Within DD-PBE0 on HSE06 geometries, Ga on Al's site next to Mg on Al's site in wurtzite AlN in P63mc (charge 0, spin 1/2, about Cs symmetry, nucleus: Al with 4 N at 1.87 to 1.90 Å, 1.9 Å from the atom with the most spin, mean of 2 alike) (remark: the isotropic part lacks core polarization) is found to have a ²⁷Al Fermi contact coupling A_iso of -25.8 MHz and a b(²⁷Al) = (A∥ − A_iso)/2 of 1.02 MHz.